First-principles data

tetragonal ordered Hf0.5Ti0.5N (110) (space group P4/mmm, #123), 4.3 Å thin film
functional: DFT (PBE)
density of states within about 0.2 eV of the Fermi energy: 0.493 states/eV per atom

orthorhombic CoNi2Si6 (100) (space group Immm, #71), 5.7 Å thin film
functional: DFT (PBEsol)
remark: doubtful
density of states within about 0.2 eV of the Fermi energy: 0.509 states/eV per atom

rhombohedral AgAl (space group R-3m, #166)
functional: DFT-LDA
density of states within about 0.2 eV of the Fermi energy: 0.338 states/eV per atom
mean Fermi speed: 10.28 10⁵ m/s

tetragonal RuPd4AlI2 (space group I4/mmm, #139), sheet, layer count 1
functional: DFT-LDA
density of states within about 0.2 eV of the Fermi energy: 0.902 states/eV per atom

Hf4TiN5 (space group I4/mmm)
functional: DFT (PBEsol)
density of states within about 0.2 eV of the Fermi energy: 0.352 states/eV per atom
G_Hill: 176.7 GPa
isotropic Young's modulus in the Voigt–Reuss–Hill (VRH) scheme: 438.6 GPa
C11: 512.3 GPa
C12: 229.3 GPa
C13: 115.5 GPa

Ti2Pd3 (space group Cmcm), (001) surface, 9.3 Å film
functional: DFT (PBEsol)
density of states within about 0.2 eV of the Fermi energy: 0.961 states/eV per atom

rhombohedral FeBi2Se4 (space group R-3m, #166)
functional: rev-vdW-DF2
density of states within about 0.2 eV of the Fermi energy: 0.547 states/eV per atom
spin polarization around the Fermi energy: -92.98 %
maximum spin magnetic moment on a single atom: 3.274 Bohr magnetons

trigonal PtAu2Cu9 (0001) (space group P-3m1, #164), 12.8 Å thin film
functional: DFT (PBE)
remark: doubtful
density of states within about 0.2 eV of the Fermi energy: 0.272 states/eV per atom

W2GeSi3 (space group Amm2), (010) surface, 9.1 Å film
functional: DFT (PBEsol)
density of states within about 0.2 eV of the Fermi energy: 0.531 states/eV per atom

FeB-type titanium monosilicide (010), 3.6 Å thin film
functional: DFT (PBEsol)
density of states within about 0.2 eV of the Fermi energy: 0.868 states/eV per atom

rhombohedral RuNiGe4 (11-20) (space group R-3m, #166), 8.1 Å thin film
functional: DFT (PBE)
density of states within about 0.2 eV of the Fermi energy: 0.540 states/eV per atom

AgCuAl2, (110) film, t ≈ 8 Å, outermost Ag atoms replaced with Pd
functional: DFT-LDA
remark: doubtful
density of states within about 0.2 eV of the Fermi energy: 0.326 states/eV per atom

rhombohedral ordered InP0.5As0.5 (11-20) (space group R-3m, #166), 3.9 Å thin film
functional: MS2
density of states within about 0.2 eV of the Fermi energy: 0.255 states/eV per atom

Ni3Zn2Ga (space group P4/mmm)
functional: DFT (PBE)
density of states within about 0.2 eV of the Fermi energy: 0.519 states/eV per atom

CoFe, (110) film, t ≈ 10 Å, outermost Fe atoms replaced with Al
functional: DFT (PBE)
density of states within about 0.2 eV of the Fermi energy: 0.562 states/eV per atom
spin polarization around the Fermi energy: -26.63 %
maximum spin magnetic moment on a single atom: 2.748 Bohr magnetons

orthorhombic Co9Cu (space group Amm2, #38)
functional: DFT-LDA
density of states within about 0.2 eV of the Fermi energy: 0.823 states/eV per atom
spin polarization around the Fermi energy: -59.35 %
maximum spin magnetic moment on a single atom: 1.587 Bohr magnetons

orthorhombic TaWO4 (space group Cmmm, #65)
functional: DFT (PBE)
remark: doubtful
density of states within about 0.2 eV of the Fermi energy: 0.448 states/eV per atom

BeOs2Si, (110) film, around 8 Å in thickness, indices relative to the ordered structure's axes, outermost Be exchanged for Cd
functional: vdW-DF-cx
density of states within about 0.2 eV of the Fermi energy: 0.740 states/eV per atom

cubic YPb3 (111) (space group Pm-3m, #221), 14.1 Å thin film
functional: r2SCAN meta-GGA
density of states within about 0.2 eV of the Fermi energy: 0.553 states/eV per atom

tetragonal GaSb (gallium antimonide) (space group I-4m2, #119), (100) surface plane, 16.6 Å thin film
functional: RPBE+D3
density of states within about 0.2 eV of the Fermi energy: 0.423 states/eV per atom

trigonal Nb2WCN2 (11-20) (space group P3m1, #156), 7.4 Å thin film
functional: DFT (PBE)
density of states within about 0.2 eV of the Fermi energy: 0.564 states/eV per atom

hcp copper (10-11) (space group P6_3/mmc, #194), 9.8 Å thin film
functional: SCAN
density of states within about 0.2 eV of the Fermi energy: 0.338 states/eV per atom

hexagonal CaCuP (space group P6_3/mmc, #194)
functional: DFT (PBE)
remark: doubtful
density of states within about 0.2 eV of the Fermi energy: 0.073 states/eV per atom

Hf3ZrCN3 (space group R3m)
functional: r2SCAN meta-GGA
density of states within about 0.2 eV of the Fermi energy: 0.276 states/eV per atom

4H-silver (0001) (space group P6_3/mmc, #194), 4.7 Å thin film
functional: revPBE
remark: doubtful
density of states within about 0.2 eV of the Fermi energy: 0.291 states/eV per atom

BeCo2Si (space group Fm-3m), (110) surface, 3.8 Å film
functional: DFT (PBEsol)
density of states within about 0.2 eV of the Fermi energy: 0.893 states/eV per atom

WC-type tantalum nitride (11-20), 13.2 Å thin film
functional: r2SCAN meta-GGA
density of states within about 0.2 eV of the Fermi energy: 0.355 states/eV per atom

hexagonal HfVN2 (space group P-6m2, #187)
functional: DFT (PBEsol)
density of states within about 0.2 eV of the Fermi energy: 0.602 states/eV per atom
mean Fermi speed: 3.892 10⁵ m/s

C54 titanium disilicide (001) (space group Fddd, #70), 10.6 Å thin film
functional: DFT (PBE)
density of states within about 0.2 eV of the Fermi energy: 0.557 states/eV per atom

Ag2CuAl2 (space group Immm), (001) surface, 13.6 Å film
functional: revPBE+D3(BJ)
remark: doubtful
density of states within about 0.2 eV of the Fermi energy: 0.483 states/eV per atom

NaCl-type thorium monoantimonide (001), 12.6 Å thin film
functional: r²SCAN+rVV10
density of states within about 0.2 eV of the Fermi energy: 0.733 states/eV per atom

W (space group Im-3m), (110) surface, 6.8 Å film
functional: DFT (PBE)
density of states within about 0.2 eV of the Fermi energy: 0.908 states/eV per atom